First-principles data

At the r²SCAN level, YBi (yttrium monobismuthide) (I4/mmm) (spin polarisation off) shows a mass density of 7.72 g/cc, a cohesive energy of the solid of 4.16 eV per atom and a total DOS at the Fermi energy of 0.087 per eV per atom.
According to rev-vdW-DF2, In2Se5 (C2) has a mass density of 5.22 g/cc and an E_hull (compound itself excluded from the hull) of 32 meV atom⁻¹.
At the r²SCAN level, K7Zn4InSe8 (Pm) shows a mass density of 3.63 g/cc, an E_hull (compound itself excluded from the hull) of 34 meV atom⁻¹ and a cohesive energy of the solid of 2.85 eV per atom.
At the r²SCAN level, CsMo14Bi4 (P4/mmm) shows a mass density of 9.51 g/cc, a cohesive energy of the solid of 4.60 eV per atom and a total DOS at the Fermi energy of 0.732 per eV per atom.
At the r²SCAN level, TiW2Al (Fm-3m) shows a mass density of 11.87 g/cc, an E_hull (compound itself excluded from the hull) of 462 meV atom⁻¹, a cohesive energy of the solid of 5.82 eV per atom and a total DOS at the Fermi energy of 1.45 per eV per atom.
According to r²SCAN+rVV10, La4Ni2GaSi3BrF (R3m) has a mass density of 5.78 g/cc, an E_hull (compound itself excluded from the hull) of 49 meV atom⁻¹, a cohesive energy of the solid of 5.24 eV per atom and a total DOS at the Fermi energy of 0.38 per eV per atom.
According to r²SCAN, Fe2NiAl3 (P2/m) has a mass density of 5.72 g/cc, an E_hull (compound itself excluded from the hull) of 50 meV atom⁻¹, a cohesive energy of the solid of 4.48 eV per atom and a total DOS at the Fermi energy of 0.39 per eV per atom.
According to r²SCAN, CrNb4Te4 (I4/m) (spin polarisation off) has a mass density of 7.42 g/cc and a cohesive energy of the solid of 4.64 eV per atom.